With HSE06, we obtain for Mo3Pt2N (P4132) a theoretical band gap of 0.00 eV.

Calculations on Bi_Sb (site 3 of 3) in In₂Al₄As₃Sb₃ (#156) (1 out of 12) with r2SCAN yield a substitution energy of 0.61 eV.